At the PET-MAD-S 1.6 (machine-learned potential) level, InGa2AlSb2As2 (Amm2) shows a G<sub>Hill</sub> of 29.97 GPa, a modulus of elasticity (Hill average) of 75.86 GPa, a max. Γ phonon freq. (computed cell) of 328.2 1/cm, a mixing energy relative to InGa<sub>2</sub>AlSb<sub>4</sub> and InGa<sub>2</sub>AlAs<sub>4</sub> in the Amm2 structure of 28.21 meV atom⁻¹, a VRH Poisson's ratio of 0.266 and a Vickers hardness (empirical model) of 4.526 GPa.
At the LDA (VWN) level, orthorhombic Ru (Fmm2) shows an electronic density of states near the Fermi level (within about 0.2 eV) of 0.789 states/eV per atom and a mean Fermi velocity ⟨v<sub>F</sub>⟩ of 5.809 10⁵ m/s.
According to MACE-MPA-0 (machine-learned potential), trigonal Ag2 Co1 In1 Pd1 (P3m1) has a volume per atom of 18.7 Å³/atom.
According to r2SCAN meta-GGA, CaMg5As4 (P-3m1) (-1.5% biaxial strain in the (10-10) plane) has an E<sub>strained</sub> − E<sub>unstrained</sub> of 3.301 meV atom⁻¹ and a mean biaxial stress (tension positive) of -1.628 GPa.